DFT results

## Ag$_{3}$NbS$_{2}$TeSe [Cm]
PBEsol results
one-third of the trace of the high-frequency dielectric tensor: 6.294
directionally averaged long-wavelength refractive index: 2.509

## Zn$_{2}$Si$_{2}$PAs$_{3}$ [C2]
PBEsol results
remark: doubtful
one-third of the trace of the high-frequency dielectric tensor: 12.38
directionally averaged long-wavelength refractive index: 3.518

## LaTlSTe [R3m]
r2SCAN results
one-third of the trace of the high-frequency dielectric tensor: 7.325
directionally averaged long-wavelength refractive index: 2.707

## NaMg$_{2}$InSeS$_{3}$ [Cm]
PBEsol results
one-third of the trace of the high-frequency dielectric tensor: 4.580
directionally averaged long-wavelength refractive index: 2.140

## Rb$_{2}$Au$_{2}$SeS [Amm2]
r2SCAN results
one-third of the trace of the high-frequency dielectric tensor: 4.261
directionally averaged long-wavelength refractive index: 2.064

## Ir$_{4}$As$_{4}$TeSe$_{3}$ [R3]
PBEsol results
one-third of the trace of the high-frequency dielectric tensor: 17.90
directionally averaged long-wavelength refractive index: 4.230

## CsRbMg$_{2}$As$_{2}$ [P4mm]
PBEsol results
remark: doubtful
one-third of the trace of the high-frequency dielectric tensor: 7.266
directionally averaged lattice thermal conductivity κ$_{L}$ at 300 K: 2.310 W/m-K
in-plane (⊥ c) lattice thermal conductivity at 300 K: 3.108 W/m-K
c-axis component of the lattice thermal conductivity tensor at 300 K: 0.716 W/m-K
Tr(κ$_{L}$)/3 at 300 K with zero isotopic mass variance: 2.347 W/m-K
directionally averaged long-wavelength refractive index: 2.696

## AgSc$_{2}$AsSe$_{2}$ [I$\bar{4}$m2]
r2SCAN results
one-third of the trace of the high-frequency dielectric tensor: 6.864
directionally averaged long-wavelength refractive index: 2.620

## Ca5Mg3Si4 [P-43m]
PBEsol results
remark: doubtful
one-third of the trace of the high-frequency dielectric tensor: 13.29
directionally averaged lattice thermal conductivity κ$_{L}$ at 300 K: 3.827 W/m-K
Tr(κ$_{L}$)/3 at 300 K with zero isotopic mass variance: 3.869 W/m-K
directionally averaged long-wavelength refractive index: 3.645

## yttrium digermanate [C2/m]
PBEsol results
one-third of the trace of the high-frequency dielectric tensor: 3.544
directionally averaged long-wavelength refractive index: 1.883
experimental value: Y2Ge2O7 (P41212): refractive index 1.84

## Mg$_{2}$GaBiO$_{6}$ [R3], -3% biaxial strain in the (10-10) plane
r²SCAN+D4 results
one-third of the trace of the high-frequency dielectric tensor: 4.492
directionally averaged long-wavelength refractive index: 2.119

## CsBeCl$_{3}$ [Cmc2$_{1}$]
PBEsol results
one-third of the trace of the high-frequency dielectric tensor: 2.621
directionally averaged long-wavelength refractive index: 1.619

## corundum-type diindium trioxide [R$\bar{3}$c]
HLE16 results
one-third of the trace of the high-frequency dielectric tensor: 3.937
directionally averaged long-wavelength refractive index: 1.984
experimental value: In2O3 (Ia-3): electronic permittivity 4.5, refractive index 2.1

## Ba2ScO3F [P4/nmm]
r²SCAN+D3(BJ)-ATM results
one-third of the trace of the high-frequency dielectric tensor: 3.620
directionally averaged long-wavelength refractive index: 1.903
Δn (n$_{e}$ − n$_{o}$): -0.050

## Pb$_{3}$HgSeTe$_{3}$ [Amm2]
HLE16 results
remark: doubtful
one-third of the trace of the high-frequency dielectric tensor: 12.82
directionally averaged long-wavelength refractive index: 3.580

## TiRuAl$_{2}$ [F$\bar{4}$3m], +2.4% biaxial strain in the (001) plane
PBEsol results
remark: doubtful
one-third of the trace of the high-frequency dielectric tensor: 30.78
directionally averaged long-wavelength refractive index: 5.548

## GaAlP2 [C2/m], at 1 GPa
PBEsol results
remark: doubtful
one-third of the trace of the high-frequency dielectric tensor: 12.03
directionally averaged long-wavelength refractive index: 3.468

## LiCdBO3 [P-1]
r²SCAN+D3(BJ)-ATM results
one-third of the trace of the high-frequency dielectric tensor: 3.118
directionally averaged long-wavelength refractive index: 1.766

## GaAlS$_{3}$ [Cc]
EV93 results
one-third of the trace of the high-frequency dielectric tensor: 4.860
directionally averaged long-wavelength refractive index: 2.205

## Ba$_{3}$Br$_{2}$Cl$_{4}$ [Amm2]
LDA results
one-third of the trace of the high-frequency dielectric tensor: 3.443
directionally averaged long-wavelength refractive index: 1.856

## ScSb$_{2}$Se$_{2}$S$_{2}$Br [C2/m]
r²SCAN+D3(BJ)-ATM results
one-third of the trace of the high-frequency dielectric tensor: 8.548
directionally averaged long-wavelength refractive index: 2.924

## cadmium indium selenide [P$\bar{4}$2m]
r²SCAN+D3(BJ) results
one-third of the trace of the high-frequency dielectric tensor: 6.574
directionally averaged long-wavelength refractive index: 2.564

## RbPtO$_{6}$Br [P312], on the lattice of RbPtO6I
PBEsol results
remark: doubtful
one-third of the trace of the high-frequency dielectric tensor: 7.538
directionally averaged long-wavelength refractive index: 2.745

## disodium selenide [Fdd2]
EV93 results
one-third of the trace of the high-frequency dielectric tensor: 3.859
directionally averaged long-wavelength refractive index: 1.964